First-principles data

With r2SCAN+rVV10, we obtain for GaSn₃S₇ (R3̄, No. 148) a vacuum level difference across the freestanding monolayer of 0.00 eV.

Calculations on Ge₃TaSb₂₃Se₄₃ (R3, No. 146) with r2SCAN+rVV10 yield a vacuum level difference across the freestanding monolayer of 0.42 eV.